Compound  Space group  Case  Functional  Result
Zr3C2H  P-3m1  -  r2SCAN meta-GGA  ΔH_f -0.84 eV atom⁻¹
monoclinic Ti2V3C4  C2/m  Al_i defect  r2SCAN meta-GGA  change in total magnetic moment of the cell on adding one Al atom 0.00 μ_B
tetragonal Ga2SiS  I-42d  -  HSE06 hybrid DFT  calculated band gap E_g 2.08 eV
orthorhombic RbBi3O4I2  Amm2  -  r2SCAN meta-GGA  volumetric mass density 7.15 g/cm3; energy above the lowest-energy combination of other phases 41 meV per atom; cohesive energy E_c 3.44 eV atom⁻¹
B20 CoSi  P213  no spin  r2SCAN meta-GGA  atomic volume 10.5 Å^3/atom
hexagonal YHf3N4  P6_3/mmc  Be_i defect  r2SCAN meta-GGA  change in total magnetic moment of the cell on adding one Be atom 0.00 μ_B
monoclinic SnGe7Si16S48(11-1)  C2  -  r2SCAN meta-GGA  E_surf 0.45 J m-2
D019 Fe3Ga(10-10)  P6_3/mmc  -  RPBE  E_ad of O using RPBE -0.10 eV; E_ad of C using RPBE 1.65 eV; RPBE adsorption energy of C relative to that of O 1.749 eV
orthorhombic SrPdCu  Pnma  neutral V_Cu defect, Cu-rich  r2SCAN meta-GGA  ΔE_f 0.30 eV
orthorhombic Hf3GaN  Cmcm  -  DFT (PBEsol)  average surface energy of the equilibrium crystal shape 2.165 J m-2; Wulff area fraction of the main facet family 37 %; flatness of the equilibrium crystal habit 1.06; elongation of the Wulff polyhedron 1.04; ECS sphericity 0.94; formation energy E_f of 5 nm NPs -0.833 eV atom⁻¹
triclinic CrB11S12O54  P1  -  r²SCAN+rVV10  volumetric mass density 2.83 g/cm3; energy above the lowest-energy combination of other phases 31 meV per atom; cohesive energy E_c 5.14 eV atom⁻¹
monoclinic GaCrO3  C2/c  -  r2SCAN meta-GGA  net spin moment 0.00 μB per atom